At the r2SCAN meta-GGA level, Al1 Ge1 (space group Pmma, #51) shows a volume of 19.8 Å³/atom.

According to Boltzmann equation in PET-OMat, on a structure that the potential relaxed and DFT didn't, NiAl2O4 (space group Fd-3m) (temperature: 300) has a share of the lattice thermal conductivity that is tunnelling between modes at 300 K by the Boltzmann equation in a learned potential of 5.00 %, a share of the heat-carrying phonons' scattering that is by four-phonon collisions at 300 K by the Boltzmann equation in a learned potential of 2.0 %, a free path beyond which half of the heat is carried at 300 K by the Boltzmann equation in a learned potential of 39.3 nm, a lattice thermal conductivity along a at 300 K by the Boltzmann equation in a learned potential of 15.76 W/(m K), a lattice thermal conductivity along b at 300 K by the Boltzmann equation in a learned potential of 15.76 W/(m K) and a lattice thermal conductivity along c at 300 K by the Boltzmann equation in a learned potential of 15.76 W/(m K).

According to r2SCAN meta-GGA, In1 Rh1 Sm1 (space group P-62m, #189) has a width of the hyperbolic range of photon energy of 0.00 eV, a chroma C* of 6, a lightness L* of 76, a redness a* of -1, a yellowness b* of -6 and a least plasma energy over polarisations of 2.88 eV.

At the r²SCAN+rVV10 level, the (121) Cd1 I4 Mg1 surface (space group I-4, #82) (remark: perhaps lowered by a distortion) shows a surface energy of 0.30 J/m2.

According to HSE06 hybrid DFT, Ba1 Mg2 O7 Si2 (space group Cmcm, #63) has a bulk modulus in HSE06 of 90 GPa, a shear modulus in HSE06 of 35 GPa and a Young's modulus in HSE06 of 93 GPa.

According to r²SCAN+rVV10, ThZrSe6 (space group Pm) has a calculated least direct gap of 1.21 eV.

According to r2SCAN meta-GGA, the (211) surface of Co3Pt (space group Pm-3m) has a surface energy of 2.34 J/m2.

At the r²SCAN+rVV10 level, Ag1 Ge2 Sb1 Te4 (space group R3m, #160) shows a shear modulus of 17 GPa and a Young's modulus of 45 GPa.

According to HSE06 hybrid DFT, O3 Sn1 Ti1 (space group P-31c, #163) (carriers: holes) has a hole mass in HSE06, in the lightest direction of 0.47 mₑ, a hole mass in HSE06, in the heaviest direction of 0.49 mₑ, an assured density-of-states mass of the holes in HSE06 of 0.47 mₑ, a complexity factor of the holes in HSE06 of 1.0, an assured complexity factor of the holes in HSE06 of 1.0 and a least vertical distance from the holes' band to the next, near its edge, in HSE06 of 0.64 eV.

According to HSE06 hybrid DFT, Mg3 Ni1 O4 (space group Pm-3m, #221) has a highest vibration at Γ, without the longitudinal shift, in HSE06 of 542 cm⁻¹, a strength of the strongest infrared line in HSE06 of 2685 km/mol per formula unit, a strength per volume of all the infrared lines in HSE06 of 64.00 km/mol per Å³, a share of the strongest infrared line in the strength of all, in HSE06 of 57 % and a frequency of the strongest infrared line in HSE06 of 414 cm⁻¹.

According to r²SCAN+rVV10, the (10-11) Cs1 Sc1 Te2 surface (space group R-3m, #166) has a surface energy of 0.41 J/m2.

According to r2SCAN meta-GGA, Be4 Se5 Zn1 (space group R3m, #160) has a magnetic moment of 0.00 μB/atom.

At the r2SCAN meta-GGA level, Al1 Mg2 N4 Ta1 (space group Pmn2<sub>1</sub>, #31) shows a bulk modulus of 151 GPa.

At the HSE06 hybrid DFT level, Au1 P1 Ra2 (space group Fm-3m, #225) shows a calculated band gap of 1.11 eV.

According to HSE06+D3, CuCdAuSiTe4 (space group P222) has a volume of 30.1 Å³/atom.

At the r²SCAN+U level, La1 O6 Sr1 Ta1 V1 (space group Pc, #7) shows a volume of 12.9 Å³/atom.

According to r²SCAN+rVV10, B1 Sc1 (space group Cmcm, #63) has a formation energy of -0.59 eV/atom.

According to Meep, on r²SCAN with the gap of HSE06, Ge1 O12 Pb1 Ti2 W2 (space group Pc, #7) has an efficiency of a flat lens's zone at 532 nm of 69 %.

At the r2SCAN meta-GGA level, BaSr3Sc2Ga2O10 (space group P-62c) shows an electronic permittivity by r2SCAN of 3.50.

According to r2SCAN meta-GGA, LiBiSiS4 (space group P4/nnc) has a density of 3.80 g/cm³ and a cohesive energy of 3.69 eV/atom.

According to r²SCAN+rVV10, Sb3 Te5 Y4 (space group P-42m, #111) has a density of 6.67 g/cm³, an energy above competing phases of 32 meV/atom and a cohesive energy of 4.52 eV/atom.

At the an optimally tuned hybrid with spin-orbit coupling level, Hf1 O4 Sn1 (space group Pmmm, #47) shows a calculated band gap of 4.49 eV.

According to r2SCAN meta-GGA, the (10-12) Hf1 S1 surface (space group P6<sub>3</sub>/mmc, #194) (remark: perhaps lowered by a distortion) has a surface energy of 0.95 J/m2.

At the HSE06 hybrid DFT level, Ag2Nb3S5F (space group P63cm) shows a calculated band gap of 0.74 eV.